First-principles data

r²SCAN+rVV10 predicts that TlHg2SbTe4 [#164] has a density ρ of 7.46 g/cm3 and a cohesion energy of 2.23 eV/atom.

DFT-r2SCAN predicts that CaMgN2 [#194] has a density ρ of 3.15 g/cm3, a signed distance to the hull of all other phases (positive above) of 230 meV/atom and a cohesion energy of 3.96 eV/atom.